First-principles data

## Ga2O3 (Ia-3), ion: H, by: interstitial, directions: 3
a search for hops corrected in HSE06 (with a learned potential, which alone relaxed some or all structures) results
migration barrier for interstitial H in all three directions, by HSE06: 0.55 eV

## monoclinic LaTaO$_4$
HSE06 (on a learned potential's structures, which DFT didn't relax again where its forces were small, with any size correction from that potential's own relaxations, and in HSE06's lattice) results
migration barrier for interstitial H in all three directions, by HSE06: 1.11 eV

## α-quartz GeO2 (P3121)
a search for hops corrected in HSE06 (with a learned potential, which alone relaxed some or all structures) results
migration barrier for interstitial H in all three directions, by HSE06: 0.30 eV